Calculated properties

Formula	Symmetry	Case	Method	Calculated VBM–CBM gap [eV]	expt.
γ-Si3N4	Fd-3m	-1.6% biaxial strain in the (001) plane	PBEsol	3.3	unstrained Si3N4 (γ, spinel, Fd-3m): band gap 5.05 eV
MoWO6	P4/mmm	ε_biax = +0.5% in the (001) plane	HSE06@PBE	1.8	-
dipotassium diselenide (KSe)	P-62m	-	PBEsol	0.6	-
SnSi7C4Ge4	P3m1	ε_biax = -1.6% in the (0001) plane	GFN1-xTB (tight binding)	0.0	-
NaYPd10	P6/mmm	+1.6% uniaxial deformation along [0001], cell otherwise fixed	PBEsol	0.0	-
GeZr2SnO8	Amm2	-	HSE06@PBE	3.2	-
lanthanum yttrium oxide (LaYO3)	P3m1	-	r²SCAN	4.5	-
InAlGa2S6	Cm	+0.75% [010] uniaxial strain	HSE06@PBE	2.5	-